Formula, Space group, System, Theory, Result
tetragonal Ag2LaSi2, No. 123, -, LDA, DOS within ~0.2 eV of EF 0.401 states/eV per atom
CsKCaBrI3, Imm2, on the lattice of CsRbCaBrI3, HISS, computed Eg (direct) 5.209 eV